Computed values

crystal & symmetry & system & functional & result \\
\hline
glaserite-type K₃NaSe₂O₈ & - & +3% uniaxial deformation along [11̄00] & r2SCAN & lowest optical phonon frequency at Γ (imaginary shown as negative) 32.52 1/cm; mean electronic dielectric constant ε_∞ 2.410; direction-averaged n(0) 1.552 \\
CuS & P42/mmc & - & r2SCAN & lowest optical phonon frequency at Γ (imaginary shown as negative) 129.7 1/cm \\
tetragonal Ba₃HfTi₂O₉ & P4/mmm, No. 123 & +2.25% shear deformation between [100] and [001] & HSE06 & calculated band gap 3.11 eV \\
tetragonal ZrVN₂ & P4/mmm, No. 123 & - & PBEsol & mass per unit volume 6.816 g/cm³; average nearest-neighbor distance ⟨d_NN⟩ 2.180 Å; unit-cell parameter a 3.083 Å; unit-cell edge length c 4.363 Å; average nearest-neighbor distance at the 6-coordinate V site 2.180 Å \\